Computed values

formula; space group; method; energy of mixing ΔE_mix (reference states: In5AlAs6 and In5AlP6, both in space group R3) [meV/atom]
In5AlAs4P2; P1; HSE; 4.068